First-principles data

H-covered Si(001)-2×1, strained by +3.0% in its plane, reaction Si3H8(g) + H* → SiH3* + Si2H6(g) (exchange with a surface group; the molecule's Si atom gives one of its own H atoms to the leaving group, and takes the surface's) at a surface Si atom, 2.51 nm² cell by transition-state theory on r2SCAN+rVV10 (remark: not checked against measurements) -> log10 of the rate coefficient in s⁻¹ for crossing the barrier out of the adsorbed state at 800 °C 3.9, log10 of the rate coefficient in s⁻¹ for crossing the barrier out of the adsorbed state at 1000 °C 5.3
otherwise clean germanium (001)-(2×1) surface whose top atomic layer is silicon, reaction H* + H* → H2(g) (recombinative desorption) at neighbouring atoms of two dimers in one row (Si-H and Si-H), 2.56 nm² cell by transition-state theory on r2SCAN+rVV10 (remark: this method missed its lab check on barriers; a bare dimer is flat rather than buckled in some state; a state with two lone dangling bonds may have a lower, spin-polarized form) -> log₁₀ of the first-order rate constant for barrier crossing at 300 °C, in s⁻¹ -5.7, log₁₀ of the first-order rate constant for barrier crossing at 400 °C, in s⁻¹ -2.7, log₁₀ of the first-order rate constant for barrier crossing at 500 °C, in s⁻¹ -0.6
alpha-cristobalite SiO2 (101) surface, single silanol coverage 4.9 /nm², reaction O-SiCl3* + H2O → O-SiCl2(OH)* + HCl (co-reactant's ligand exchange; following O-H* + SiCl4 → O-SiCl3* + HCl; the grafted Si is bonded to one O of the surface), 1.63 nm² cell by transition-state theory on HSE06-D3(BJ)//r2SCAN+rVV10 (remark: r2SCAN+rVV10 missed its lab check on barriers; a higher saddle may lie on the way) -> log10 of the rate coefficient in s⁻¹ for crossing the barrier out of the adsorbed state at 300 °C 5.0, log10 of the rate coefficient in s⁻¹ for crossing the barrier out of the adsorbed state at 400 °C 5.8
hydroxylated monoclinic HfO2(001) with 7.6 bridging OH/nm², reaction O-H* + (O)2Hf(NMe2)2* → (O)3Hf(NMe2)* + HNMe2 (later ligand exchange; following O-H* + Hf(NMe2)4 → O-Hf(NMe2)3* + HNMe2 and then O-H* + O-Hf(NMe2)3* → (O)2Hf(NMe2)2* + HNMe2; the grafted Hf is bonded to three O of the surface), 1.06 nm² cell by transition-state theory on HSE06-D3(BJ)//r2SCAN+rVV10 (remark: r2SCAN+rVV10 missed its lab check on barriers; may be largely strain) -> log₁₀ of the first-order rate constant for barrier crossing at 100 °C, in s⁻¹ 4.9, log₁₀ of the first-order rate constant for barrier crossing at 200 °C, in s⁻¹ 6.8, log₁₀ of the first-order rate constant for barrier crossing at 300 °C, in s⁻¹ 8.0, log₁₀ of the first-order rate constant for barrier crossing at 400 °C, in s⁻¹ 8.8
β-phase Si3N4 (0001) surface functionalized with NH2 at 6.0 groups/nm² and NH at 6.0 groups/nm², etch step (*N)2(*NH)SiCl + HF(g) + H2O(g) → (*N)2(*NH)SiF + HCl(g) + H2O(g) (HF replacing Cl, with H2O as the proton's relay), 1.50 nm² cell by transition-state theory on rev-vdW-DF2//r2SCAN+rVV10 (remark: r2SCAN+rVV10 missed its lab check on barriers) -> common logarithm of the rate coefficient in s⁻¹ for crossing the barrier from the adsorbed state at 25 °C -12.3, common logarithm of the rate coefficient in s⁻¹ for crossing the barrier from the adsorbed state at 250 °C -1.4, common logarithm of the rate coefficient in s⁻¹ for crossing the barrier from the adsorbed state at 600 °C 4.4
uncovered Ru(0001) surface, reaction Cl* + H* → HCl (ligand's removal by adsorbed hydrogen; following HCl → Cl* + H*), 1.01 nm² cell by transition-state theory on RPBE//r2SCAN+rVV10 (remark: not checked against measurements; the products lie above the transition state) -> log₁₀ of the first-order rate constant for barrier crossing at 100 °C, in s⁻¹ -9.7, log₁₀ of the first-order rate constant for barrier crossing at 200 °C, in s⁻¹ -4.5, log₁₀ of the first-order rate constant for barrier crossing at 300 °C, in s⁻¹ -1.2, log₁₀ of the first-order rate constant for barrier crossing at 400 °C, in s⁻¹ 1.2
α-AlF3(01-12) + 1 AlF3, ligand transfer F* + HCOOH → HCOO* + HF, which hands HCOO to the added Al atom (originally bonded to 5 F), 1.92 nm² cell by transition-state theory on ωB97M-V//r2SCAN+rVV10 (remark: r2SCAN+rVV10 missed its lab check on barriers; a higher saddle may lie on the way; a lower path may exist; the barrier may be largely the molecule's release from another site; the products lie above the transition state) -> log10 of the unimolecular rate constant in s⁻¹ at 150 °C, adsorbed state to transition state -12.1, log10 of the unimolecular rate constant in s⁻¹ at 250 °C, adsorbed state to transition state -7.1, log10 of the unimolecular rate constant in s⁻¹ at 350 °C, adsorbed state to transition state -3.8
otherwise H-covered Si(001)-2×1, with one P atom just under the site, reaction SiH2Cl2(g) → SiH2Cl* + Cl* (dissociative adsorption) at the two atoms of one dimer (bare Si and bare Si), 2.36 nm² cell by transition-state theory on HSE06-D3(BJ)//r2SCAN+rVV10 (remark: r2SCAN+rVV10 missed its lab check on barriers; a lower path may exist; its electronic state is in doubt) -> log10 of the rate coefficient in s⁻¹ for crossing the barrier out of the adsorbed state at 800 °C 10.8, log10 of the rate coefficient in s⁻¹ for crossing the barrier out of the adsorbed state at 1000 °C 10.9
H-passivated 4H-SiC(0001) surface with bilayer steps, reaction H* + H* → H2(g) (recombinative desorption) at an atom of a step's edge and a top atom bonded to it (C-H and Si-H), 2.62 nm² cell by transition-state theory on HSE06-D3(BJ)//r2SCAN+rVV10 (remark: r2SCAN+rVV10 missed its lab check on barriers) -> log₁₀ of the first-order rate constant for barrier crossing at 1100 °C, in s⁻¹ 1.2, log₁₀ of the first-order rate constant for barrier crossing at 1350 °C, in s⁻¹ 3.1, log₁₀ of the first-order rate constant for barrier crossing at 1600 °C, in s⁻¹ 4.5
clean InP(001)-2×4 with mixed dimers, reaction Ga(C2H5)3(g) → Ga(C2H5)2* + C2H5* (dissociative adsorption; Ga(C2H5)2 goes to the P atom and C2H5 to the In atom) at the two atoms of one dimer (bare In and bare P), 2.77 nm² cell by transition-state theory on HSE06-D3(BJ)//r2SCAN+rVV10 (remark: r2SCAN+rVV10 missed its lab check on barriers; a lower path may exist) -> log10 of the rate coefficient in s⁻¹ for crossing the barrier out of the adsorbed state at 400 °C 9.0, log10 of the rate coefficient in s⁻¹ for crossing the barrier out of the adsorbed state at 550 °C 9.8, log10 of the rate coefficient in s⁻¹ for crossing the barrier out of the adsorbed state at 700 °C 10.2
Re(0001) with 1.0 Cl per nm² on its terrace, etch step *ReCl + *Cl → ReCl2(g) (the Re is an adatom, and takes Cl from the terrace), 1.05 nm² cell by transition-state theory on r2SCAN+rVV10 (remark: not checked against measurements; a higher saddle may lie on the way; the products lie above the transition state) -> log10 of the barrier-crossing rate constant in s⁻¹ at 25 °C -2.1, log10 of the barrier-crossing rate constant in s⁻¹ at 250 °C 4.4, log10 of the barrier-crossing rate constant in s⁻¹ at 600 °C 7.9
(01-12) facet of InF3, ligand transfer F* + Hhfac → hfac* + HF, which hands hfac to a top In atom (originally bonded to 6 F), 1.17 nm² cell by transition-state theory on HSE06-D3(BJ)//r2SCAN+rVV10 (remark: r2SCAN+rVV10 missed its lab check on barriers; the products lie above the transition state) -> log10 of the unimolecular rate constant in s⁻¹ at 150 °C, adsorbed state to transition state 6.3, log10 of the unimolecular rate constant in s⁻¹ at 250 °C, adsorbed state to transition state 7.6, log10 of the unimolecular rate constant in s⁻¹ at 350 °C, adsorbed state to transition state 8.5